Q: What does PBEsol at r2SCAN's lattice give for Cu on Zn's site next to N on O's site in wurtzite ZnO (P63mc) (charge 0, Cs symmetry)?
A: The bond length r(N–Cu) in the defect centre is 1.838 angstrom.